DFT results

r²SCAN+D3(BJ)-ATM gives Cs2TiI2Br4 (space group I4/mmm) (remark: doubtful) an effective mass of electrons of 1.96 m_e.

DFT-r2SCAN predicts that triclinic BaCaGe4O10 (space group No. 1) has an effective mass of electrons of 0.34 m_e.

mBJ gives CsRbO2 (space group Imm2) an effective mass of electrons of 0.83 m_e.

PBEsol+D3(BJ)-ATM predicts that cubic KTaF6 (space group No. 225) (remark: doubtful) has an effective mass of electrons of 6.95 m_e.

DFT (LDA) predicts that Hg4Br3Cl3I2 (space group Fmm2) has an effective mass of electrons of 0.18 m_e.

mBEEF predicts that hexagonal Na3Sr3P2Sb (space group No. 189) has an effective mass of electrons of 0.30 m_e.

TASK predicts that orthorhombic GaSc2AlN4 (space group No. 47) has an effective mass of electrons of 0.33 m_e.

DFT-PBEsol predicts that Ra2MgF6 (space group I4/mmm) has an effective mass of electrons of 0.40 m_e.

GLLB-SC predicts that trigonal CdZn2S3 (space group No. 156) (under biaxial strain of +0.8% in the (11-20) plane) has an effective mass of electrons of 0.19 m_e.

DFT-PBEsol gives triclinic BeCdHg3Te5 (space group No. 1) (remark: doubtful: the gap is so narrow that the bands may be inverted) an effective mass of electrons of 0.02 m_e.

SCAN+rVV10 gives CoSnCl6 (space group R-3) an effective mass of electrons of 1.31 m_e.

DFT-PBEsol gives monoclinic LiSc2TaO6 (space group No. 14) an effective mass of electrons of 1.56 m_e.

DFT-PBEsol gives tetragonal SrMgO2 (space group No. 129) an effective mass of electrons of 0.55 m_e.

DFT-r2SCAN gives rhombohedral LaH2I (space group No. 166) an effective mass of electrons of 1.88 m_e.

DFT-r2SCAN gives rhombohedral BeZn2S3 (space group No. 160) an effective mass of electrons of 0.24 m_e.

DFT-PBEsol gives rhombohedral Rb3WO3F3 (space group No. 146) an effective mass of electrons of 2.55 m_e.

PBEsol+D3(BJ) gives BSeF (space group Amm2) an effective mass of electrons of 0.57 m_e.

DFT-r2SCAN gives tetragonal CsAuS2 (space group No. 127) an effective mass of electrons of 0.61 m_e.

DFT-r2SCAN gives MgAlNS (space group P4/mmm) an effective mass of electrons of 0.13 m_e.

r²SCAN+rVV10 gives triclinic Bi4Al3GaO12 (space group No. 2) an effective mass of electrons of 0.48 m_e.

DFT-r2SCAN gives orthorhombic K2Ag2TiS4 (space group No. 21) (remark: doubtful) an effective mass of electrons of 0.89 m_e.

DFT-r2SCAN gives rhombohedral BaBiAsB2O7 (space group No. 146) an effective mass of electrons of 0.73 m_e.

DFT-PBEsol predicts that monoclinic Lu3CuAg2O6 (space group No. 12) has an effective mass of electrons of 0.56 m_e.

DFT-r2SCAN gives CuAgAl2Se4 (space group I-4) an effective mass of electrons of 0.16 m_e.